r²SCAN+rVV10 run on 180° domain wall of (010) orientation in HfO2 in its polar orthorhombic Pca2_1 structure, with the tetragonal pattern kept and the polar layers in register, strained across the polar axis by +3% along a and 0% along b finished: mean bond length of Hf (inside a domain) = 2.160 Å, mean bond length of Hf (at the wall) = 2.181 Å, mean bond length of Hf (at the moving wall's transition state) = 2.237 Å
r²SCAN+rVV10 run on 180° domain wall of (010) orientation in Hf0.5Zr0.5O2 in its polar orthorhombic Pca2_1 structure, with the tetragonal pattern kept and the polar layers in register, cations ordered in planes that alternate along c, at +2% biaxial strain across the polar axis finished: mean bond length of Hf (inside a domain) = 2.164 Å, mean bond length of Zr (inside a domain) = 2.180 Å, mean bond length of Hf (at the wall) = 2.172 Å, mean bond length of Zr (at the wall) = 2.136 Å, mean bond length of Hf (at the moving wall's transition state) = 2.226 Å, mean bond length of Zr (at the moving wall's transition state) = 2.235 Å